Calculated properties

* Cd2PSb3Si2 [C2, monoclinic]: GGA-PBEsol formation energy 0.0 eV/atom
* S8SnTa2Ti [P-1, triclinic]: r²SCAN+D3(BJ) formation energy -1.1 eV/atom
* CdSnZn2Te4 [I-4]: BEEF-vdW formation energy -0.3 eV/atom
* MoRh2Al [P4/mmm]: GGA-PBEsol formation energy -0.6 eV/atom
* AgBa2Mg [Amm2, orthorhombic]: r²SCAN formation energy -0.1 eV/atom
* NbW3 [Pmm2, orthorhombic]: r²SCAN formation energy 0.1 eV/atom
* GaIn3 [I4/mmm, tetragonal]: BEEF-vdW formation energy 0.0 eV/atom
* LaNbO4 [P2/c]: r²SCAN+D3(BJ)-ATM formation energy -3.4 eV/atom
* PbSn2S2Se [Cmc21]: GGA-PBEsol formation energy -0.5 eV/atom
* AlGaIn2Sb4 [R3m, rhombohedral]: AM05 formation energy -0.1 eV/atom
* Ge2LaZn2 [C2/m, monoclinic]: rVV10 (remark: doubtful: it includes the strain energy of another functional's geometry) formation energy -0.4 eV/atom
* WPtAu [P4/nmm]: vdW-DF3-opt1 formation energy -0.1 eV/atom
* AlSnZr2 [I4/mmm, tetragonal]: r²SCAN formation energy -0.5 eV/atom
* ISe2 [C2/m, monoclinic]: TM (remark: doubtful: it includes the strain energy of another functional's geometry) formation energy -0.1 eV/atom
* Sc2MnRu2Sn [P-3m1]: GGA-PBEsol formation energy -0.4 eV/atom
* KSbZn [P6_3/mmc, hexagonal]: DFT-LDA (remark: doubtful: it includes the strain energy of another functional's geometry) formation energy -0.4 eV/atom